Computed values

Au6CdSb (Pmm2) by DFT (PBEsol) -> volume 18.2 Å^3/atom
Sr2PtCu (P63/mmc) by DFT (PBEsol) -> density of states N(E) averaged over approximately E_F ± 0.2 eV 0.673 states/eV per atom
Zr3Co2Cu3 (P-62m), -2.25% uniaxial strain along [0001], other dimensions held by DFT (PBEsol) -> density of states N(E) averaged over approximately E_F ± 0.2 eV 0.897 states/eV per atom, strain energy per atom 4.901 meV per atom, σ (uniaxial, tension positive) -4.305 GPa
Fe5Pb (P-3m1), fixed Fe5Ge cell by DFT (PBEsol) -> density of states N(E) averaged over approximately E_F ± 0.2 eV 0.769 states/eV per atom, spin polarization ratio near the Fermi energy -20.88 %, largest on-site spin moment 2.302 μ_B
Al5GaP5As (Pmm2) by GFN1-xTB (tight binding) -> minimum optical phonon frequency ω_min at the Γ point (imaginary modes negative) 62.05 1/cm
SrCaS4 (C2/m) by evGW0@PBEsol -> calculated minimum direct energy gap 2.299 eV
Sc4BiSe3 (P2/c) by DFT (LDA) -> density of states N(E) averaged over approximately E_F ± 0.4 eV 0.582 states/eV per atom
Cd2SnSSe2 (P-3m1) by WC -> density of states N(E) averaged over approximately E_F ± 0.2 eV 0.111 states/eV per atom
Co4Ag3In3Sn2 (R3m) by PET-OMat-S (machine-learned potential) (remark: not the ground state) -> VRH shear modulus G 26.81 GPa, Hill-averaged Young's modulus 72.59 GPa, single-crystal elastic constant C11 121.8 GPa, single-crystal elastic constant C12 65.72 GPa, single-crystal elastic constant C13 64.95 GPa, single-crystal elastic constant C33 111.3 GPa
Ta2MoRe (Fm-3m) by DFT (PBEsol) -> single-crystal elastic constant C44 111.0 GPa, polycrystalline Poisson's ratio ν (Hill average) 0.303, polycrystalline longitudinal sound velocity 5.193 km/s, aggregate shear-wave velocity V_S 2.761 km/s, Debye characteristic temperature from elastic data 363.6 K
Ir5Pt3Ni2 (Cm), Cm-ordered, unlike-pair fraction 48% by PET-OMat-S (machine-learned potential) -> volume 14.2 Å^3/atom
Sn4S5Te3 (P3m1), +1% strain applied along the [1-100] axis by r2SCAN+D3(BJ) -> ⟨ε_⊥⟩ -0.328 %